Simulation summary

According to PET-OMAD-S (machine-learned potential), SnRh10Ge5 [No. 6] has a compression modulus of 186 GPa. According to MACE-MPA-0 (machine-learned potential), Cu2GeTe3 [No. 8] (Cm configuration) has a compression modulus of 42 GPa. At the PET-OMat-S (machine-learned potential) level, IrTa4 [No. 87] shows a compression modulus of 224 GPa. According to PET-OMat-S (machine-learned potential), AgMn2Sc3 [No. 123] has a compression modulus of 61 GPa. At the DFT (PBEsol) level, Al2RhFe [No. 123] shows a compression modulus of 202 GPa. At the MACE-MPA-0 (machine-learned potential) level, Al5Ir2Ti [No. 139] shows a compression modulus of 142 GPa. According to DFT-LDA, NiBa4 [No. 221] has a compression modulus of 21 GPa. According to PET-MAD-S 1.6 (machine-learned potential), Al5Ga3N7Sb [No. 156] has a compression modulus of 125 GPa. In the lab, SiC (cubic, F-43m) shows a bulk modulus of 210 GPa (polycrystal, 293 K). At the DFT (PBEsol) level, SiC [No. 58] shows a compression modulus of 206 GPa. According to DFT (PBEsol), CuNi2Sb [No. 123] has a compression modulus of 169 GPa. According to EAM (force field), MgTa3Fe8 [R3m] has a compression modulus of 201 GPa. According to MACE-MPA-0 (machine-learned potential), Zr2MnRh [Cmmm] has a compression modulus of 130 GPa. At the SevenNet-l3i5 (machine-learned potential) level, TiZr3As4 [No. 156] shows a compression modulus of 113 GPa. At the PET-MAD-S 1.6 (machine-learned potential) level, HgCd4S3Se2 [Imm2] shows a compression modulus of 54 GPa. According to DFT (PBEsol), IrMnHfGe [No. 216] (with the lattice vectors of TiMnIrGe) has a compression modulus of 339 GPa. At the HSE06 hybrid DFT level, NaHTe [P21/m] shows a compression modulus of 14 GPa.